In3GaTe4 (Cmmm)
functional: DFT-HSE06
DOS near EF (about ±0.4 eV): 0.378 states/eV per atom

Cu5AsSe6 (C2/m), neutral Se vacancy (site 1 of 2), 36-atom cell
functional: DFT-HSE06
DOS near EF (about ±0.4 eV): 0.365 states/eV per atom

BaAuCu (P-6m2), Cd atom occupying an Au lattice site (Cd_{Au}), site fraction 1/8
functional: SG4
remark: doubtful
DOS near EF (about ±0.4 eV): 0.431 states/eV per atom

RuPd5GeSi2 (Amm2), neutral vacant Si site (Vac_{Si}), 36-atom supercell
functional: HSE12s
DOS near EF (about ±0.4 eV): 0.365 states/eV per atom

Fe2NiGa (P4/mmm), neutral Fe-on-Ga antisite (Fe_{Ga}), 32-atom supercell
functional: GAM
DOS near EF (about ±0.4 eV): 0.758 states/eV per atom
spin polarization around the Fermi energy: -60.84 %
total spin magnetic moment of the cell: 46.67 μ_B
largest local spin magnetic moment μ_spin: 2.857 μ_B

Sr2AuGe3 (Fmmm), Ag atom occupying an Au lattice site (Ag_{Au}), site fraction 1/4
functional: DFT-HSE06
DOS near EF (about ±0.4 eV): 0.161 states/eV per atom

Sr2AuAg3Al4 (C222), Sn substituting for Al (site 2 of 3), 1 in 12
functional: DFT-PBEsol
DOS near EF (about ±0.4 eV): 0.456 states/eV per atom

Mg3LaY2Zn6In3 (C2)
functional: DFT-PBEsol
DOS near EF (about ±0.4 eV): 0.500 states/eV per atom
energy of mixing ΔE_mix (reference states: MgLaZn2In and MgYZn2In, both in space group F222): 1.629 meV per atom

pyrite-type RuO2, S atom occupying an O lattice site (S_{O}), site fraction 1/32
functional: r2SCAN+rVV10
DOS near EF (about ±0.4 eV): 0.513 states/eV per atom

Cs2RuCl2Br4 (I4/mmm), neutral Cl-on-Br antisite (Cl_{Br}), 36-atom supercell
functional: DFT-PBEsol
DOS near EF (about ±0.4 eV): 0.464 states/eV per atom
spin polarization around the Fermi energy: -86.85 %
total spin magnetic moment of the cell: 8 μ_B
largest local spin magnetic moment μ_spin: 1.301 μ_B

RuNi6Cu (P4/mmm)
functional: DFT-r2SCAN
DOS near EF (about ±0.4 eV): 0.967 states/eV per atom
spin polarization around the Fermi energy: -38.30 %
largest local spin magnetic moment μ_spin: 1.586 μ_B

W3Ti5Si8 (Pmm2), neutral Ti vacancy (site 3 of 3), 32-atom cell
functional: optB88-vdW
DOS near EF (about ±0.4 eV): 0.591 states/eV per atom

WPt3Cu2 (P4/mmm)
functional: LDA (VWN)
DOS near EF (about ±0.4 eV): 0.624 states/eV per atom

Ag4Mn3Te8 (R-3m), Bi substituting for Mn, 1 in 6
functional: r2SCAN+rVV10
DOS near EF (about ±0.4 eV): 0.468 states/eV per atom
spin polarization around the Fermi energy: 45.15 %
total spin magnetic moment of the cell: 18.16 μ_B
largest local spin magnetic moment μ_spin: 4.175 μ_B

Ti2Nb2C3 (P-1), neutral Ti-on-Nb antisite (Ti_{Nb}), 28-atom supercell
functional: DFT-r2SCAN
DOS near EF (about ±0.4 eV): 0.379 states/eV per atom

Y2Zn6Ge3 (P31m), neutral Ge interstitial, 33-atom cell
functional: DFT-PBEsol
DOS near EF (about ±0.4 eV): 0.232 states/eV per atom